First-principles data

According to PET-MAD-S 1.6 (machine-learned potential), Br1 Cl1 Rb2(110) (space group #123) (8.7 Å slab) has a surface energy γ of 0.2 J/m^2.
At the DFT (PBEsol) level, Fe3 Ni2(0001) (space group #166) (8.2 Å slab) (remark: doubtful: it includes the strain energy of another functional's geometry) shows a surface energy γ of 2.6 J/m^2.
According to PBE+D3(BJ), the (11-20) surface of GeSiCSn (space group P3m1) (3.7 Å film) (remark: doubtful: it includes the strain energy of another functional's geometry) has a surface energy γ of 1.0 J/m^2.
According to MACE-MPA-0+D3(BJ) (machine-learned potential), Na3As-type lithium phosphide(10-10) (14.6 Å slab) has a surface energy γ of 1.8 J/m^2.